[r2SCAN] Y3GeSi5 in P-62m: net magnetic moment μ = 0.00 Bohr magnetons per atom
[r2SCAN] Nb6IrAl in Pm-3: volume = 17.2 Å^3/atom